PdAg<sub>4</sub>Sn (No. 12), (0 1 0) face, slab thickness = 4.3 Å by HSE (remark: doubtful: it includes the strain energy of another functional's geometry) -> surface energy 0.8 J/m²
LaScNiP2 (P63mc) by GGA-PBEsol -> calculated energy band gap 0.0 eV
Cr<sub>4</sub>Al, (110)-cut slab, slab thickness ca. 9 Å, Miller indices {310} in the underlying cubic lattice, V substitution at the outermost Cr positions by GGA-PBEsol -> WF 3.8 eV
ZrMnFeP<sub>2</sub> (No. 119) by TM -> DOS within ~0.4 eV of E<sub>F</sub> 0.601 states/eV per atom
Hf<sub>2</sub>Zr<sub>2</sub>S<sub>5</sub>Se<sub>3</sub> (No. 6), neutral Se vacancy (site 3 of 3), 24-atom supercell, referenced to the pure elements by rev-vdW-DF2 (remark: doubtful: it includes the strain energy of another functional's geometry) -> defect formation enthalpy ΔH<sub>f</sub> 3.4 eV
Ba<sub>2</sub>Pd<sub>3</sub>AgSb<sub>4</sub> (No. 115), neutral interstitial Ba, supercell size: 30 atoms by GGA-PBEsol -> DOS within ~0.4 eV of E<sub>F</sub> 0.431 states/eV per atom
Cu2ZnSnSSe3 (P1), Pb substituting for Sn, 1 in 4 by r²SCAN -> cell parameter a 5.642 angstrom, b-axis length 5.649 angstrom, unit-cell edge length c 6.902 angstrom, ⟨d⟩ from the doped site to its 4 NNs 2.679 angstrom, relative variation of the volume per atom 1.024 %
GeNb<sub>2</sub>SiSb<sub>2</sub> (No. 115), neutral Nb antisite on the Sb site, supercell size: 24 atoms by r²SCAN -> DOS within ~0.4 eV of E<sub>F</sub> 0.295 states/eV per atom
Ti<sub>4</sub>Co<sub>3</sub> (No. 176), (0001) face, slab thickness = 10.5 Å by r²SCAN -> DOS within ~0.2 eV of E<sub>F</sub> 0.929 states/eV per atom
LaPt<sub>2</sub>Zn<sub>2</sub> (No. 139), Ga on the Zn site, doped with 10% gallium by r²SCAN -> cell parameter a 4.058 angstrom, unit-cell edge length c 11.82 angstrom, ⟨d⟩ from the doped site to its 8 NNs 2.723 angstrom, relative variation of the volume per atom 0.216 %
Cd4SSe3 (C2/m), (010) surface, 7.9 Å film by HSE -> calculated energy band gap 0.9 eV
HoCo₂Si₂ (I4/mmm), (100) face, film 5.7 angstroms in thickness by GGA-PBEsol -> surface energy 2.3 J/m²
TaW2S4Se2 (Cm), neutral Se vacancy (next to 1 Ta and 2 W), 27-atom cell, from the pure elements by LAK (remark: doubtful: it includes the strain energy of another functional's geometry) -> defect formation enthalpy ΔH<sub>f</sub> 2.4 eV
α-MoB<sub>2</sub> (No. 191), Ga on the Mo site, on 1 of 8 sublattice sites by HSE -> substitution energy E<sub>sub</sub> 2.6 eV
Y<sub>5</sub>PtZn<sub>4</sub> (No. 123) by r²SCAN -> DOS within ~0.2 eV of E<sub>F</sub> 0.753 states/eV per atom
Cs<sub>2</sub>KInCl<sub>6</sub> (No. 225), Hg on the In site, on 1 of 4 sublattice sites by HSE -> calculated largest energy gap near the Fermi level 4.016 eV, calculated energy gap between occupied and unoccupied states 0.000 eV, M<sub>tot</sub> per cell 1 μB, maximum local spin moment 0.135 μB